Calculated properties

diffusion of the interstitial N along the coincidence interface of B20 CoSi(001) with Ti-terminated TiN(111), periodic interface cell with 6:15 surface cells, 0° between the lattices, TiN strain 1.5% × -2.4%
functional: r²SCAN
remark: this method missed its lab check; an idealized interface; the host has moments that may be an artifact; not relaxed in its magnetic state; r2SCAN probably overstates its magnetism; the interface was relaxed in a higher electronic state
migration barrier E_m, [100] direction: 1.53 eV
migration barrier E_m, [010] direction: 1.79 eV
lowest-direction migration energy relative to bulk: 0.44 eV
migration barrier in the easiest direction minus the bulk's, plus the segregation energy: -3.23 eV